Formula & Symmetry & Method & Volume [Å³ per atom] \\
\hline
MgMn$_{6}$O$_{12}$ & Cc, #9 & r²SCAN+U & 10 \\
Cu$_{2}$Mg$_{3}$O$_{5}$ & C2, #5 & r²SCAN+U & 9 \\
BaLa$_{3}$O$_{3}$ & P4/nmm, #129 & r²SCAN & 24 \\
Ba$_{3}$Sc$_{4}$O$_{9}$ & P6$_{3}$/m, #176 & r²SCAN & 15 \\